Crystal & Symmetry & System & Theory & Remark & Result \\
\hline
Ti8Si4CdSb11 & No. 44 & - & r²SCAN & - & electronic density of states near the Fermi level (within about 0.4 eV) 0.434 states/eV per atom \\
Pb2Sn3HgTe6 & P-1 & Sb substituting for Pb, 1 in 6 & r²SCAN+rVV10 & - & electronic density of states near the Fermi level (within about 0.4 eV) 0.232 states/eV per atom \\
Fr2AgBiCl6 & No. 225 & point defect Vac_Fr (q = 0), 30-atom supercell, referenced to the pure elements & mBEEF & doubtful: it includes the strain energy of another functional's geometry & formation energy 4.77 eV \\
CaRh2GeP & No. 107 & point defect In_Ge, doped with 20% indium & LDA & - & electronic density of states near the Fermi level (within about 0.4 eV) 0.482 states/eV per atom \\
CrRh2 & Cmcm & (010) surface, 13.7 Å film & LDA & - & electron work function 5.33 eV \\
NaYCoWO6 & P21 & neutral Y vacancy, 40-atom cell & r²SCAN & - & mean outward relaxation of the nearest neighbours around the defect 0.158 angstrom; greatest distance moved by any host atom 0.224 angstrom \\
4Ha-tantalum diselenide & - & point defect Pt_Ta (site 1 of 3), 1 out of 16 & TM & doubtful: the cells may differ in a second way, such as a distortion that only some of them made, so their differences needn't come from the stated change & electronic density of states near the Fermi level (within about 0.4 eV) 0.526 states/eV per atom \\
ordered CuGa0.5Al1.5 & No. 115 & point defect Vac_Al (q = 0) (site 2 of 3), 48-atom supercell, referenced to the pure elements & r²SCAN & doubtful & formation energy 2.31 eV \\
SrCoGa5 & No. 123 & point defect Ba_Sr, 1 out of 4 & r²SCAN+SOC & - & electronic density of states near the Fermi level (within about 0.4 eV) 0.422 states/eV per atom \\
Cd3Zn13Au2Se12Te6 & P1 & close pair & HSE06 & - & calculated widest DOS gap near the Fermi level E_F 1.023 eV; calculated energy separation between the highest filled and lowest empty states 0.619 eV \\
K2Pb2O3 & No. 199 & point defect Ga_Pb, 1 out of 8 & GGA-PBEsol & - & ΔE_sub -0.22 eV \\
Sr2Pb4Te3Se3 & C2/m & - & HSE06 & - & formation enthalpy -1.04 eV per atom \\